At the PBEsol level, a neutral Co vacancy (next to 5 Co and 6 Si) in Co3Si2 (space group P-6m2) (30-atom cell, Co-rich) shows a defect formation energy of 1.67 eV.
According to PBEsol, a neutral In-on-Hf antisite (site 4 of 5) in MgHf12In3 (space group P4/mmm) (32-atom cell, from the pure elements) has a defect formation energy of -0.08 eV.